First-principles data

r2SCAN+rVV10 predicts that the layered Ruddlesden-Popper perovskite Sr₂TiO₄ ((001) film clamped to the lattice of SrMoO3, space group Fmm2) (remark: not checked against measurements) has a strain energy relative to the stress-free cell of 75.6 meV per formula unit, a mean in-plane stress (positive if tensile) of 5.4 GPa and an imposed biaxial strain (positive if tensile) of 2.19 %.

DFT-PBEsol gives substitutional Sn on Si sites at the Σ11 (113)[11̄0] symmetric tilt grain boundary of fluorite-type CoSi₂ (one solute atom per 0.94 nm²) (remark: not checked against measurements; the fracture surfaces are metastable) a Rice-Wang change in the work of separation per solute atom (negative if embrittling) (solute left where the cleavage finds it) of -0.52 eV.

r2SCAN+rVV10 predicts that H2 adsorbed on a full inhibitor layer of trichloro(propyl)silane (bound by Si(nPr)Cl3 + H* → SiC3H7Cl2* + HCl; 2.6 per nm²) on amorphous Si₃N₄ surface with 4.3 NH₂ nm⁻² and 4.3 NH nm⁻² (1.16 nm² cell) (remark: this method missed its lab check on layers' densities and losses; one patch of a glass that a learned potential made; the slab has a lower form) has a molecular adsorption energy (negative if bound) of -0.05 eV.

HSE06 (relaxed in HSE06) predicts that the F_O defect in a-In-Ga-Zn-O with a cation ratio of In:Ga:Zn = 5:1:3 (at an O site originally bonded to Zn at 2.10 Å, In at 2.10 Å, In at 2.12 Å, In at 2.33 Å, Fermi level at the conduction band minimum, against ½F2 and ½O2) (remark: a learned potential made the glass; not checked against measurements; one site in one model) has a formation energy (charge +1) of -1.06 eV.

ωB97M(2)//PBE0-D3(BJ) gives the gas-phase reaction Mn(mmp)2 → Mn(mmp) + mmp (mmp: 1-methoxy-2-methyl-2-propoxo) (remark: not checked against measurements) a bond dissociation enthalpy at 298 K of 422.4 kJ/mol.

r2SCAN+rVV10 predicts that a regular Hf-O bond near the interface of HfO2 on Si(001) (1.7 Å into the amorphous HfO2 from interface 1, the upper (001) face of Si against HfO2, total charge 0, reaction: among the atoms of Hf-O + H2, a step that breaks Si-O and H-H and forms Si-H, O-Hf and O-H) (remark: one path at one site in one model; an end point may not be fully relaxed; the path dips below its start; not checked against measurements) has an energy of the initial state relative to the neutral site alone and H2 in the gas of 0.18 eV.

a collision-limit estimate on CCSD(T)//PBE0-D3(BJ) predicts that the gas-phase reaction PH2(OMe) → PH2 + OMe (remark: not checked against measurements) has a log10 of an upper bound on the high-pressure rate constant in s⁻¹ (200 °C) of -18.1, a log10 of an upper bound on the high-pressure rate constant in s⁻¹ (300 °C) of -11.7 and a log10 of an upper bound on the high-pressure rate constant in s⁻¹ (400 °C) of -7.2.

r2SCAN+rVV10 gives NaCl-type GaN with 4.17% Zn and 4.17% Zr substitution on the cation sublattice (stress-free, one quasi-random Ga44Zn2Zr2N48 cell) an effective coordination number of Ga of 5.9, a mean bond length of Ga of 2.109 Å, an effective coordination number of Zr of 6.0, a mean bond length of Zr of 2.184 Å, an effective coordination number of Zn of 6.0 and a mean bond length of Zn of 2.195 Å.

r2SCAN+rVV10 predicts that tricarbonyl(1,3-cyclohexadiene)ruthenium adsorbed on a full inhibitor layer of acetic acid (bound by AcOH → C2H3O2* + ½ H2; 5.6 per nm²) on TiN (100), bare (1.78 nm² cell) (remark: not checked against measurements; its electronic state is in doubt) has a molecular adsorption energy (negative if bound) of -0.43 eV.

r2SCAN+rVV10 with HSE06 band edges predicts that the Ge(S) defect in 2H-molybdenum disulfide in P6₃/mmc, hexagonal has a zero phonon line (hole capture at charge -2) of 1.00 eV, a relaxation energy (hole capture at charge -2) of 0.10 eV, a mean phonon energy (hole capture at charge -2) of 25 meV, a lower bound on the Huang Rhys factor (hole capture at charge -2) of 4.0, a classical barrier to nonradiative capture (hole capture at charge -2) of 2.03 eV and an emission width at 300 K (hole capture at charge -2) of 0.18 eV.

PBE0-D3(BJ) on r2SCAN+rVV10 geometries predicts that the reaction Si-Si + H2O → Si-OH + H-Si of one molecule with one Si-Si bond in amorphous SiC:H with a hydrogen content of 42 at.% (simulation cell Si₄₀C₄₄H₆₀) (at one 2.31 Å bond picked as typical, with the attacked Si bonded to 1 H, 2 C and 1 Si, and the leaving Si to 2 C and 2 Si at angles of 103°, 113° and 114° to the bond) (remark: not checked against measurements; the glass is a bond-switching model) has an energy of the molecule beside the bond before it reacts (relative to the free gas and the empty glass) of -0.23 eV.

B2GP-PLYP-D3(BJ)//ωB97X-D3(BJ) gives gaseous W(N2) (name: (dinitrogen)tungsten) (remark: not checked against measurements; includes a large, rough spin-orbit shift; a ground state's spin is unsure) a vertical ionization energy of 7.01 eV, an adiabatic ionization energy of 6.99 eV and a vertical electron affinity of 0.57 eV.

DFT-r2SCAN predicts that a Ga atom (bonded to 4 O; 3.41 Å from the defect) at an O vacancy holding one H (charge -1; as H on metal; the missing O was bonded to 1 In and 2 Zn; nearest metals Zn at 1.9 Å, In at 2.4 Å, Zn at 2.8 Å, Ga at 3.2 Å and Ga at 3.4 Å) in a-InGaZnO₄ (low density, 5.24 g/cc) (remark: not checked against measurements; a learned potential made the glass; metals trap two of the electrons, and in HSE06 such forms are almost never as stable as charge +1; without the cell's charged background, about 0.2 eV higher per unit of positive charge; with the core hole its sign may differ) has an initial-state Ga 1s binding-energy shift (relative to its element's mean in the defect-free film) of 0.03 eV and an initial-state Ga 1s binding-energy shift (relative to the same atom without the defect) of 0.38 eV.

DFT-r2SCAN predicts that [100](001) slip in tetragonal tin dioxide in P4₂/mnm, tetragonal (between atomic planes 1.60 Å apart) (remark: not checked against measurements) has a unstable stacking fault energy (also relaxed sideways) of 4309 mJ/m² and a fraction of the slip at the energy's maximum (also relaxed sideways) of 0.5.

PBE0-D3(BJ) on r2SCAN+rVV10 geometries predicts that the reaction Si-O + HF → Si-F + H-O of one molecule with one Si-O bond in amorphous Zn2SiO4 (at one 1.6 Å bond picked for a low transition state, with the attacked Si bonded to 4 O, and the leaving O to 1 Si and 1 Zn at an angle of 109° to the bond) (remark: barely checked against measurements; a learned potential made the glass; other bonds change too; probably about 0.2 eV too low, to judge by coupled cluster on molecules; the search is unsure in glasses with a metal; the molecule is no longer intact at the start; a higher saddle may lie on the way) has an activation barrier (from the molecule's lowest state beside the bond) of 0.68 eV.

rev-vdW-DF2 predicts that CH2CCH adsorbed on Ir(111) has a shortest bond from adsorbate C to surface Ir of 2.02 Å, a C-H bond length within the adsorbate of 1.10 Å and a longest C-C bond length within the adsorbate of 1.47 Å.

RPBE predicts that Cu on the W site at the (112)[11̄0] symmetric tilt grain boundary in C11b WSi₂ (one solute atom per 0.82 nm²) (remark: not checked against measurements) has a Rice-Wang change in the work of separation per solute atom (negative if embrittling) (solute at its most stable site on either fracture surface) of -1.93 eV.

PBE0-D3(BJ)//ωB97X-D3(BJ) predicts that electron-impact dissociative attachment of TaF₃Cl gas forming TaF₂Cl and F⁻ (remark: not checked against measurements) has a thermochemical threshold energy at 0 K of 2.54 eV.

HSE06 on r2SCAN+rVV10 geometries predicts that the 180° domain wall parallel to (112̄0) in GaN (wurtzite, P6_3mc) (the armchair inversion boundary, at -1% biaxial strain across the polar axis) (remark: not checked against measurements; small changes of the gap are unreliable) has a calculated band gap (of a single domain, on the supercell's k-mesh) of 3.28 eV, a calculated band gap (with the walls, on the supercell's k-mesh) of 3.36 eV, a valence band edge relative to a single domain's of -0.03 eV and a conduction band edge relative to a single domain's of 0.05 eV.

r2SCAN-D4/SMD//B3LYP-D4 predicts that the reaction H₂O + Si(OH)(GeH₃)₂(SiH₃) → Si(OH)₂(GeH₃)₂ + SiH₄ in aqueous solution (undissociated molecules at 1 mol/L in pure water, no explicit solvent) (remark: checked against only a few measurements) has a Gibbs energy of reaction at 25 °C of -93.8 kJ/mol.

scalar-relativistic r2SCAN gives a pair of neutral Ga and Pd atoms in vacuum (lowest electronic state found, classical scattering by the repulsive part of the potential, Pd striking Ga at rest, by laboratory energy) (remark: not checked against measurements) a nuclear stopping cross section (at 253 eV) of 520 eV Å², a nuclear stopping cross section (at 758 eV) of 1000 eV Å², a nuclear stopping cross section (at 2526 eV) of 1800 eV Å² and a nuclear stopping cross section (at 7579 eV) of 2920 eV Å².

rev-vdW-DF2 with HSE06 band edges gives the B(Te) defect in rhombohedral germanium telluride (with the pure elements as reservoirs) (remark: not checked against measurements) a formation energy with Fermi level in mid gap of 2.13 eV and a most stable charge with Fermi level in mid gap of -3 e.

rev-vdW-DF2 predicts that CH₃CH(CH₃)NCHCHNC(CH₃)CH₃ adsorbed on the Ni/Si-terminated NiSi(111) surface (remark: the surface itself rearranges) has a net Bader charge on the adsorbate of -2.04 e, a work function change on adsorption (one adsorbate per 1.54 nm²) of -1.36 eV and a highest harmonic wavenumber of the adsorbate of 3046 cm-1.

HISS predicts that the F_O defect in a-In-Ga-Zn-O with a cation ratio of In:Ga:Zn = 2:1:1 (at an O site originally bonded to Ga at 1.79 Å, Zn at 1.93 Å, In at 2.08 Å) (remark: a learned potential made the glass; not checked against measurements; one site in one model) has a reaction energy of filling the O vacancy (negative if favourable) (from ½F2, charge 0 when empty and +1 when filled, Fermi level at the conduction band minimum) of -4.76 eV and a reaction energy of filling the O vacancy (negative if favourable) (from ½F2, charge +2 when empty and +1 when filled, Fermi level at the conduction band minimum) of -5.72 eV.

r2SCAN-D4//ωB97X-D3(BJ) gives the gas-phase dissociative electron attachment e⁻ + HfF4(OMe2) → HfF3(OMe2) + F⁻ (remark: not checked against measurements) a thermochemical threshold energy at 0 K of 3.70 eV.

rev-vdW-DF2 gives near-surface O migration away from the bulk at Al-terminated θ-CuAl₂(001) (the most weakly bound atom of an adsorbed layer of 9.6 O atoms/nm² (7 per cell), with the others left on the surface, from its most stable site up to 2.15 Å deep to that on the surface) (remark: not checked against measurements; the layer reconstructs the surface, and other reconstructions may be lower; a host atom moved far off its site; a whole plane shifted sideways, so it may depend on the slab's size) an overall barrier (without zero-point energy) of 0.83 eV, a zero-point correction to the barrier of -0.03 eV and a rate prefactor (300 °C) of 6.6e+12 s⁻¹.

B2GP-PLYP-D3(BJ)//ωB97X-D3(BJ) predicts that the gas-phase dissociative electron attachment e⁻ + TaF4(OSiMe3) → TaF3(OSiMe3)⁻ + F (remark: not checked against measurements) has a thermochemical threshold energy at 0 K of 4.58 eV.

HISS predicts that an O vacancy near the interface of Si4O5N2 on Si(001) (4.3 Å into the amorphous Si4O5N2 from interface 1, at a site bonded to 2 Si) (remark: one site in one model; the same calculation in HSE06 missed its lab check) has an effective correlation energy U (charge +1) of -2.08 eV.

optB88-vdW//rev-vdW-DF2 predicts that dissociation of adsorbed CNH₂ into CNH* and H* on Si-terminated NiSi₂(111) (remark: the same calculation in rev-vdW-DF2 missed its lab check) has an activation barrier from the adsorbed reactant of 0.89 eV.

r2SCAN on HSE06 geometries gives N on C's site next to O on C's site in 4H-SiC in P63mc (4H polytype, charge 0, spin 1/2, on the hexagonal site of C and the quasi-cubic site of C, about Cs symmetry, nucleus: C with 4 Si at 1.89 to 1.91 Å, 3.4 Å from the atom with the most spin) (remark: this charge is never the stable one) a net spin on the atom (in its Voronoi cell) of 0.002 electrons.

rev-vdW-DF2//r2SCAN+rVV10 predicts that an inhibitor layer of aniline (bound by aniline + OH* → C6H6N* + H2O) on amorphous HfO₂ with 6.7×10¹⁴ OH/cm² (1.19 nm² cell) (remark: r2SCAN+rVV10 missed its lab check on layers' densities and losses; one patch of a glass that a learned potential made) has a reaction energy per added molecule (from 0 to 0.8 per nm²) of 0.34 eV, a reaction energy per added molecule (from 0.8 to 1.7 per nm²) of 0.30 eV, a reaction energy per added molecule (from 1.7 to 2.5 per nm²) of 0.36 eV and a reaction energy per added molecule (from 2.5 to 3.3 per nm²) of 0.30 eV.

r2SCAN-D4//ωB97X-D3(BJ) predicts that the gas-phase reaction HfI4 + Si(CH3)(OSiH3)3 → Hf(CH3)I3 + SiI(OSiH3)3 (second reactant: a molecular model of a methyl; surface modeled: a low-k organosilicate) (remark: not checked against measurements; another of the model's groups binds in the highest saddle, which may lie too low) has an activation enthalpy at 298 K (from separated reactants, singlet path) of 150.8 kJ/mol.